First-principles data

We ran DSH on CaAg$_{2}$C$_{2}$O$_{6}$ in P$\bar{3}$ and found that its calculated smallest direct gap is 6.711 eV.
We ran vdW-DF-cx on Pt3Si4 in C2/m (remark: doubtful: it includes the strain energy of another functional's geometry) and found that its formation energy is -0.47 eV/atom.
We ran rev-vdW-DF2 on manganese selenide (MnSe) in P$\bar{3}$m1 (remark: not the ground state) and found that its density of states within about 0.2 eV of the Fermi level is 0.807 states/eV per atom, its mean Fermi velocity is 2.958 10⁵ m/s, its spin polarisation near the Fermi level is 24.25 %, its shear modulus (Hill average) is 9.64 GPa, its Young's modulus (Hill average) is 26.36 GPa and its elastic constant C11 is 70.30 GPa.
When SrNiCuAu in Pm is calculated with HLE17, the density of states within about 0.2 eV of the Fermi level is 0.417 states/eV per atom.